compound	symmetry	functional	volume [Å³/atom]
CaZnTaN3	Cc, #9	DFT (r2SCAN)	14
SnSi	F-43m, #216	hybrid DFT (HSE06)	27